DFT results

r²SCAN+rVV10 run on MoWTeSeS2 (P3m1, No. 156) finished: L* value = 69, CIE 1976 a* coordinate = 1, CIE b* = -4, chroma in the CIE L*a*b* colour space = 4
r2SCAN run on Pd5Ge2 (C2/c, No. 15) finished: L* value = 78, CIE 1976 a* coordinate = 1, CIE b* = 4, chroma in the CIE L*a*b* colour space = 4
r2SCAN run on CuIr2Mg6 (P-3m1, No. 164) finished: L* value = 78, CIE 1976 a* coordinate = 2, CIE b* = -1, chroma in the CIE L*a*b* colour space = 2
r2SCAN run on Pt2CeCaAs2 (P-3m1, No. 164) finished: L* value = 71, CIE 1976 a* coordinate = 0.00, CIE b* = 10, chroma in the CIE L*a*b* colour space = 10
r²SCAN+rVV10 run on TiAsTe4 (C2/m, No. 12) finished: L* value = 74, CIE 1976 a* coordinate = 2, CIE b* = -7, chroma in the CIE L*a*b* colour space = 7
r²SCAN+U run on Fe2LaBa2O7 (I4/mmm, No. 139) finished: L* value = 44, CIE 1976 a* coordinate = 1, CIE b* = -8, chroma in the CIE L*a*b* colour space = 8
r2SCAN run on Zr4CSe5 (C2/m, No. 12) finished: L* value = 71, CIE 1976 a* coordinate = -7, CIE b* = 7, chroma in the CIE L*a*b* colour space = 10
r2SCAN run on RhRuLaAs2 (I-4m2, No. 119) finished: L* value = 75, CIE 1976 a* coordinate = -1, CIE b* = 4, chroma in the CIE L*a*b* colour space = 4
r2SCAN run on Zn3Pt12W (P4/mmm, No. 123) finished: L* value = 84, CIE 1976 a* coordinate = 2, CIE b* = 3, chroma in the CIE L*a*b* colour space = 3
r2SCAN run on Ga2Zn3Sr3 (Cmcm, No. 63) finished: L* value = 80, CIE 1976 a* coordinate = -1, CIE b* = 6, chroma in the CIE L*a*b* colour space = 6
r2SCAN run on GaCuFe2 (P4/mmm, No. 123) finished: L* value = 80, CIE 1976 a* coordinate = -2, CIE b* = 3, chroma in the CIE L*a*b* colour space = 3
r2SCAN run on SnMg3 (P6_3/mmc, No. 194) finished: L* value = 90, CIE 1976 a* coordinate = 1, CIE b* = -1, chroma in the CIE L*a*b* colour space = 2
r2SCAN run on ZnAu4La2Si3 (P-4m2, No. 115) finished: L* value = 76, CIE 1976 a* coordinate = -1, CIE b* = -2, chroma in the CIE L*a*b* colour space = 2
r2SCAN run on In3Rh2Mg4 (C2/m, No. 12) finished: L* value = 76, CIE 1976 a* coordinate = 2, CIE b* = 4, chroma in the CIE L*a*b* colour space = 4
r2SCAN run on Mg2TcGa3 (R-3m) finished: L* value = 72, CIE 1976 a* coordinate = 2, CIE b* = -2, chroma in the CIE L*a*b* colour space = 3
r2SCAN run on Sn2Cu2Y (C2/m, No. 12) finished: L* value = 79, CIE 1976 a* coordinate = 0.00, CIE b* = 3, chroma in the CIE L*a*b* colour space = 3